Calculated properties

When Cd1 Na2 S4 Sn1 (I-4) is calculated with PET-OMat-S (machine-learned potential), the formation enthalpy is -0.8 eV/atom. When scheelite-type LuVO4 (I41/a) is calculated with AM05, the calculated band gap Eg is 2.7 eV. Experimentally, LuVO4 (I41/amd) has a band gap of 3.8 eV (single crystal). When a neutral Si monovacancy (site 3 of 3) in Ni1 Sc1 Si3 (Cmmm) (50-atom cell, from the pure elements) is calculated with hybrid DFT (HSE06) (remark: doubtful: it includes the strain energy of another functional's geometry), the defect formation energy is 2.3 eV. When Ba1 Cu2 Ni1 (11-20) (R-3m) (6.2 Å film) is calculated with PET-OMat-S (machine-learned potential), the surface energy γ is 0.9 J/m2. When Ga incorporated on the Ir sublattice (13-fold site) in Ir3 Si1 (I4/mcm) (1 in 24) is calculated with vdW-DF-cx, the density of electronic states g(E) within roughly 0.4 eV on either side of the Fermi level is 0.559 states/eV per atom. We ran DFT-PBEsol on a (100) film of BaPdGe3 (about 9 Å thick, with Rh for the outermost Pd) and found that its density of electronic states g(E) within roughly 0.2 eV on either side of the Fermi level is 0.621 states/eV per atom. We ran SevenNet-l3i5 (machine-learned potential) on Mo4 Os4 Ta5 V3 (P-43m) and found that its polycrystalline transverse sound velocity is 1.763 km s⁻¹ and its θD^el is 237.7 K. When Ag1 Cl5 Na4 (11-20) (R-3m) (7.9 Å film) is calculated with BLYP, the electron affinity is 2.0 eV. We ran HSE03 on MnCo5 (P4/mmm) and found that its calculated band gap Eg is 0.0 eV. We ran hybrid DFT (HSE06) on Cu3 O1 Ti3 (Fd-3m) and found that its density of electronic states g(E) within roughly 0.4 eV on either side of the Fermi level is 0.609 states/eV per atom. When C incorporated on the S sublattice (site 4 of 5) in 15R-ZnS (R3m) (5% C) is calculated with DFT (r2SCAN), the cell parameter a is 3.769 angstrom, the unit cell dimension c is 46.72 angstrom, the average nearest-neighbor distance at the 4-coordinate dopant site is 2.029 angstrom and the per-atom volume change ΔV/V0 is -2.142 %. When In1 N1 Sc2 (P6_3/mmc) is calculated with hybrid DFT (HSE06), the calculated band gap Eg is 0.0 eV. When a neutral Sb monovacancy in Ca1 Sb1 Sc1 (P4/nmm) (24-atom cell, from the pure elements) is calculated with hybrid DFT (HSE06) (remark: doubtful: it includes the strain energy of another functional's geometry), the defect formation energy is 3.9 eV. When a (100) film of RuB2 (about 10 Å thick, with Co for the outermost Ru) is calculated with hybrid DFT (HSE06), the electron work function is 5.1 eV. We ran PBEsol+SOC on a neutral Na interstitial in Na3PuO4 (Fmmm) (32-atom cell) (remark: doubtful: the moment doesn't fit the electron count, so bands are partly filled on this k-mesh) and found that its calculated E_gap (HOMO-LUMO) is 0.000 eV. When ordered LiTe0.5S1.5 (001) (P2_1/c) (7.7 Å film) is calculated with DFT-PBEsol, the ⟨dNN⟩ is 2.407 angstrom, the height difference between the highest and lowest nuclei in the film is 5.919 angstrom and the shortest interatomic distance is 2.337 angstrom.